crystal; system; method; remark; ΔE_seg from a substitutional site in bulk MoSi2 (negative = attractive) [eV]
S substituting for Si at the (114)[1-10] symmetric tilt grain boundary in C11b MoSi2; substituting for Si 2.0 Å from the boundary plane, one solute atom per 0.81 nm²; r2SCAN meta-GGA; not checked against measurements; -0.88